First-principles data

a-As2Se3, reaction As-Se + HF → As-F + H-Se of one molecule with one As-Se bond, no molecule present yet, one scissile bond of 2.49 Å chosen for a low-energy TS, As to be attacked linked to 3 Se, leaving-group Se linked to 2 As at 90° to that bond
functional: r2SCAN+rVV10
remark: a learned potential made the glass
Bader effective charge of the As being attacked: 0.60 e
net Bader charge on the departing Se: -0.36 e